Ti3NiPd2Ge3 (space group Amm2) by r2SCAN => DOS near EF (about ±0.4 eV) 0.598 states/eV per atom, highest Γ-point phonon frequency of the simulation cell 281.8 cm⁻¹, E_mix (ref. TiPdGe and TiNiGe, both P-62m) 2.759 meV per atom
HfNb3S8 (space group C2/m) by LDA => DOS near EF (about ±0.4 eV) 0.469 states/eV per atom
LiSe3S5 (space group P1) by LDA => DOS near EF (about ±0.4 eV) 0.244 states/eV per atom, E_mix (ref. LiSe8 and LiS8, both C2/m) 25.89 meV per atom
CaMgSn (space group P4/nmm) by SCAN+rVV10 => DOS near EF (about ±0.4 eV) 0.176 states/eV per atom
NaLi2S9 (space group Imm2) by HSE06 => DOS near EF (about ±0.4 eV) 0.134 states/eV per atom
MnCr3Al2B4 (space group Cm) by optB88-vdW+SOC => DOS near EF (about ±0.4 eV) 0.441 states/eV per atom
ScTiRe4 (space group F-43m) by PBEsol => DOS near EF (about ±0.4 eV) 0.915 states/eV per atom, highest Γ-point phonon frequency of the simulation cell 278.3 cm⁻¹
TaPtPd4 (space group P2/m) by PBEsol => DOS near EF (about ±0.4 eV) 0.611 states/eV per atom, highest Γ-point phonon frequency of the simulation cell 220.8 cm⁻¹
Ga2InNSbAs (space group Cm) by HSEsol+SOC => DOS near EF (about ±0.4 eV) 0.028 states/eV per atom, E_mix (ref. Ga2InNSb2 and Ga2InNAs2, both Imm2) 16.73 meV per atom
Sc2ZrPdPt2 (space group C2/c) by HSE06 => DOS near EF (about ±0.4 eV) 0.379 states/eV per atom
Y4AsSb3 (space group Cmmm) by HSE06 => DOS near EF (about ±0.4 eV) 0.096 states/eV per atom
LaYIn2Sc4Te4 (space group I4mm) by r2SCAN+rVV10 => DOS near EF (about ±0.4 eV) 0.843 states/eV per atom